Calculated properties

r2SCAN + Boltzmann transport with electron-phonon scattering run on Cu2HfIn (Fm-3m) (remark: this method missed its lab check) finished: intrinsic (phonon-limited) resistivity ρ at 295 K = 12.8 μΩ cm, carrier mean free path of the electrons at 295 K, as the ρλ product over the electron-phonon resistivity = 9.82 nm
r2SCAN + Boltzmann transport with electron-phonon scattering run on L21 ScAg2In (remark: this method missed its lab check) finished: intrinsic (phonon-limited) resistivity ρ at 295 K = 19.6 μΩ cm, carrier mean free path of the electrons at 295 K, as the ρλ product over the electron-phonon resistivity = 7.84 nm
RPBE + Boltzmann transport with electron-phonon scattering run on LuPd2Sn (Fm-3m) (remark: the same calculation in r2SCAN missed its lab check) finished: intrinsic (phonon-limited) resistivity ρ at 295 K = 39.7 μΩ cm, carrier mean free path of the electrons at 295 K, as the ρλ product over the electron-phonon resistivity = 3.48 nm
PBEsol + Boltzmann transport with electron-phonon scattering run on Li2PdIn (F-43m) (remark: the same calculation in r2SCAN missed its lab check) finished: intrinsic (phonon-limited) resistivity ρ at 295 K = 8.05 μΩ cm, carrier mean free path of the electrons at 295 K, as the ρλ product over the electron-phonon resistivity = 11.1 nm
r2SCAN + Boltzmann transport with electron-phonon scattering run on hcp calcium metal finished: electrical resistivity due to phonon scattering at 295 K, current along a = 8.73 μΩ cm, phonon-limited electrical resistivity along c at 295 K = 6.94 μΩ cm, phonon-limited ρ (295 K, from direction-averaged σ) = 8.04 μΩ cm, carrier mean free path of the electrons at 295 K, as the ρλ product over the electron-phonon resistivity = 20.4 nm
r2SCAN + spin-orbit coupling + Boltzmann transport run on fluorite-type platinum dialuminide (remark: the same calculation in r2SCAN missed its lab check) finished: intrinsic (phonon-limited) resistivity ρ at 295 K = 7.62 μΩ cm, intrinsic (phonon-limited) resistivity ρ at 373 K = 9.93 μΩ cm, intrinsic (phonon-limited) resistivity ρ at 673 K = 18.6 μΩ cm
r2SCAN + spin-orbit coupling + Boltzmann transport run on Ti2InC (P63/mmc) (remark: the same calculation in r2SCAN missed its lab check) finished: electrical resistivity due to phonon scattering at 295 K, current along a = 8.61 μΩ cm, phonon-limited electrical resistivity along c at 295 K = 43.0 μΩ cm, direction-averaged phonon-limited resistivity at 295 K = 11.7 μΩ cm
r2SCAN + Boltzmann transport with electron-phonon scattering run on D022 NbNi3 (remark: this method missed its lab check) finished: electrical resistivity due to phonon scattering at 295 K, current along a = 9.30 μΩ cm, phonon-limited electrical resistivity along c at 295 K = 16.3 μΩ cm, phonon-limited ρ (295 K, from direction-averaged σ) = 10.9 μΩ cm, carrier mean free path of the electrons at 295 K, as the ρλ product over the electron-phonon resistivity = 12.2 nm
RPBE + Boltzmann transport with electron-phonon scattering run on YCd3 (Fm-3m) (remark: the same calculation in r2SCAN missed its lab check) finished: intrinsic (phonon-limited) resistivity ρ at 295 K = 16.5 μΩ cm, carrier mean free path of the electrons at 295 K, as the ρλ product over the electron-phonon resistivity = 9.58 nm
PBEsol + Boltzmann transport run on ScCu2Si2 (I4/mmm) (remark: the same calculation in r2SCAN missed its lab check) finished: electrical resistivity due to phonon scattering at 295 K, current along a = 9.11 μΩ cm, phonon-limited electrical resistivity along c at 295 K = 10.1 μΩ cm, direction-averaged phonon-limited resistivity at 295 K = 9.41 μΩ cm
RPBE + Boltzmann transport run on aluminium finished: intrinsic (phonon-limited) resistivity ρ at 295 K = 2.54 μΩ cm, intrinsic (phonon-limited) resistivity ρ at 373 K = 3.32 μΩ cm, intrinsic (phonon-limited) resistivity ρ at 673 K = 6.20 μΩ cm
PBEsol + Boltzmann transport run on CaPd2P2 (I4/mmm) (remark: the same calculation in r2SCAN missed its lab check) finished: electrical resistivity due to phonon scattering at 295 K, current along a = 26.7 μΩ cm, phonon-limited electrical resistivity along c at 295 K = 10.4 μΩ cm, direction-averaged phonon-limited resistivity at 295 K = 17.5 μΩ cm
r2SCAN + Boltzmann transport with electron-phonon scattering run on ZrCl (R-3m) (remark: this method missed its lab check; without dispersion, so weakly bound layers or chains may lie too far apart; the lattice has imaginary phonons at 295 K in one or more functionals) finished: electrical resistivity due to phonon scattering at 295 K, current along a = 188 μΩ cm, phonon-limited electrical resistivity along c at 295 K = 32600 μΩ cm, phonon-limited ρ (295 K, from direction-averaged σ) = 282 μΩ cm, carrier mean free path of the electrons at 295 K, as the ρλ product over the electron-phonon resistivity = 2.91 nm
RPBE + Boltzmann transport with electron-phonon scattering run on Pd3Pb (Pm-3m) (remark: the same calculation in r2SCAN missed its lab check) finished: intrinsic (phonon-limited) resistivity ρ at 295 K = 30.7 μΩ cm, carrier mean free path of the electrons at 295 K, as the ρλ product over the electron-phonon resistivity = 21.8 nm
r2SCAN + Boltzmann transport with electron-phonon scattering run on LiMg2Ga (Fm-3m) (remark: this method missed its lab check) finished: intrinsic (phonon-limited) resistivity ρ at 295 K = 25.7 μΩ cm, carrier mean free path of the electrons at 295 K, as the ρλ product over the electron-phonon resistivity = 9.32 nm
RPBE + Boltzmann transport run on Pt2Al3 (P-3m1) (remark: the same calculation in r2SCAN missed its lab check) finished: electrical resistivity due to phonon scattering at 295 K, current along a = 5.82 μΩ cm, phonon-limited electrical resistivity along c at 295 K = 10.4 μΩ cm, direction-averaged phonon-limited resistivity at 295 K = 6.81 μΩ cm